Computed values

Within HSE06 hybrid DFT, Tl$_2$Ti$_2$AsPSe$_{10}$ (space group Cm) is found to have a calculated smallest direct gap of 1.415 eV. The (010) surface plane of Li$_2$PdO$_2$ (space group Immm) (thickness t = 7.6 Å) was studied in DFT (PBEsol), where its γ$_{surf}$ equals 0.70 J/m^2. Within DFT-LDA, BaScO$_2$F (space group P4/mmm) is found to have a lattice parameter a of 4.106 Å, a length of lattice vector c of 4.084 Å, a ρ$_{calc}$ of 5.627 g/cm^3, an average distance from each atom to its closest neighbor of 2.217 Å and a mean interatomic distance between scandium and its 6 nearest neighbouring atoms of 2.049 Å. A neutral vacancy on the Se sublattice (V$_\text{Se}$) (next to 1 Hf and 2 Sn) in HfSn$_2$Se$_6$ (space group C2/m) (supercell of 27 atoms) was studied in DFT-LDA, where its calculated ε(lowest unoccupied) − ε(highest occupied) equals 0.000 eV. Within DFT (PBE), the (10-10) surface of Al2Cu (space group P-3m1) (5.0 Å film) is found to have a vacuum work function of 4.31 eV. CoNiAs$_2$ (space group P-3m1) was studied in DFT-LDA (remark: doubtful: it includes the strain energy of another functional's geometry), where its heat of formation equals -0.34 eV atom⁻¹. Within r2SCAN meta-GGA, the (001) surface plane of Ni$_3$Sn$_4$ (space group C2/m) (thickness t = 10.0 Å) is found to have a γ$_{surf}$ of 0.98 J/m^2. Within r²SCAN+rVV10, AlB$_5$N$_6$ (space group Cm) (remark: doubtful: it includes the strain energy of another functional's geometry) is found to have a heat of formation of -1.26 eV atom⁻¹. An O atom occupying a C lattice site (O$_\text{C}$) in Hf$_2$CSi (space group Imm2) (1/8 substitution) was studied in r2SCAN meta-GGA, where its substitution energy equals -3.39 eV. A two-dimensional (2D) nanosheet of Ge$_2$NBr was studied in HSEsol, where its calculated E$_{gap}$ equals 1.50 eV. Within PET-OMat-S+D3(BJ) (machine-learned potential), a neutral In antisite on the Al site (In$_\text{Al}$) in InB$_5$Al$_2$N$_8$ (space group I-4m2) (32-atom supercell, referenced to the pure elements) is found to have a formation enthalpy of 4.93 eV. A neutral vacancy on the Ba sublattice (V$_\text{Ba}$) in Ba$_2$SnTiO$_6$ (space group Amm2) (supercell of 30 atoms) was studied in HSEsol (remark: doubtful), where its net magnetic moment of the simulation cell (spin only) equals 2 Bohr magnetons. Within DFT (PBE), a Hf atom occupying a Ti lattice site (Hf$_\text{Ti}$) in C54 titanium disilicide (space group Fddd) (dopant: Hf, 25%) is found to have an electronic density of states near the Fermi level (within about 0.4 eV) of 0.351 states/eV per atom. Within DFT (PBE), Li$_2$PNO$_6$ (space group R32) is found to have a c$_{44}$ of -0.79 GPa. Within DFT (PBE), the (010) surface plane of Zr$_2$TiNbN$_4$ (space group C2/m) (thickness t = 6.3 Å) is found to have a vacuum work function of 3.07 eV. Within DFT (PBE), monoclinic zirconia is found to have a heat of formation of -3.46 eV atom⁻¹. As measured, ZrO2 (P21/c) has a formation enthalpy of -1100.6 kJ/mol (baddeleyite). Within DFT (PBE), a neutral vacancy on the F sublattice (V$_\text{F}$) in rutile magnesium fluoride (biaxial ε$_∥$ = +1.5% on (001), 24 atoms/cell) is found to have a net magnetic moment of the simulation cell (spin only) of 1 Bohr magnetons and a maximum local spin moment of 0.040 Bohr magnetons. Within DFT (PBEsol), a neutral Tl antisite on the Cl site (Tl$_\text{Cl}$) (next to 3 Na and 3 Tl) in Na$_4$TlCl$_4$Br (space group R-3m) (supercell of 30 atoms) is found to have a mean outward NN displacement Δr around the defect of 0.474 Å and a largest displacement of a host atom of 0.887 Å. A Fe atom occupying a Zn lattice site (Fe$_\text{Zn}$) (site 1 of 2) in MgZn$_2$O$_3$ (space group P6$_3$mc) (1/12 substitution) was studied in DFT (PBEsol) (remark: doubtful: the moment doesn't fit the electron count, so bands are partly filled on this k-mesh), where its net magnetic moment of the simulation cell (spin only) equals 4.36 Bohr magnetons and its maximum local spin moment equals 3.621 Bohr magnetons. A two-dimensional (2D) nanosheet of Mg$_2$SiSe$_6$S (space group R3) (1 layer thick) was studied in PBE+D3(BJ), where its energy of cleavage equals 0.33 J/m^2. Within MACE-MPA-0+D3(BJ) (machine-learned potential), Ge substituting for Al in AlBNP (space group P3m1) (1 in 9) is found to have a substitution energy of 0.84 eV. Within GLLB-SC, a two-dimensional (2D) nanosheet of lead selenide (space group Cmcm) (2-layer stack) is found to have a calculated smallest direct gap of 2.066 eV. Experiment gives bulk PbSe (rocksalt, Fm-3m) a smallest direct gap of 0.29 eV (300 K, direct). Ga substituting for Ge in GeSi4C5 (space group P3m1) (1 in 4) was studied in GFN1-xTB (tight binding), where its calculated largest eigenvalue gap in the neighborhood of the Fermi level equals 2.086 eV and its calculated ε(lowest unoccupied) − ε(highest occupied) equals 0.000 eV. Within r2SCAN meta-GGA, BaSi$_6$N$_8$O (space group Cm) is found to have a lattice parameter a of 10.86 Å, a b lattice parameter of 8.118 Å and a length of lattice vector c of 4.839 Å.